Calculated properties

Compound, Symmetry, Functional, Result
NbRe2S4Se2, P3m1, rev-vdW-DF2, density of states within about 0.2 eV of the Fermi energy 0.776 states/eV per atom
InAl2N2Sb, "Cm, monoclinic", PBEsol, ΔE_f -0.42 eV/atom